tetragonal lanthanum vanadate, Mn<sub>V</sub> defect; the study of a defect (r2SCAN, along one configuration coordinate); width of the defect's emission band at half its height, at 300 K: 0.67 eV; defect's Huang-Rhys factor: 9.7
Y4Al2O9 (space group P21/c), Mn on Al's site; the study of a defect (r2SCAN, along one configuration coordinate); width of the defect's emission band at half its height, at 300 K: 0.82 eV; defect's Huang-Rhys factor: 16.6
8-manganese tetraphosphide, Ni<sub>Mn</sub> defect; the study of a defect (r2SCAN, along one configuration coordinate); width of the defect's emission band at half its height, at 300 K: 0.18 eV; defect's Huang-Rhys factor: 2.7
HgCd<sub>2</sub>Se<sub>3</sub> (space group Cc, no. 9), Au<sub>Hg</sub> defect; the study of a defect (r2SCAN+rVV10, along one configuration coordinate); width of the defect's emission band at half its height, at 300 K: 0.24 eV; defect's Huang-Rhys factor: 14.0
Cu<sub>3</sub>Ga<sub>3</sub>Te<sub>4</sub>Se<sub>2</sub> (space group C2, no. 5), Pt<sub>Cu</sub> defect; the study of a defect (r2SCAN+rVV10, along one configuration coordinate); width of the defect's emission band at half its height, at 300 K: 0.14 eV
zircon scandium vanadate, Ti<sub>V</sub> defect; the study of a defect (r2SCAN, along one configuration coordinate); width of the defect's emission band at half its height, at 300 K: 0.58 eV; defect's Huang-Rhys factor: 12.3